First-principles data

We ran hybrid DFT (HSE06) on Co3W in #223 (↑↓↑↓ spin stacking of (111) planes) and found that its theoretical band-gap energy is 0.00 eV.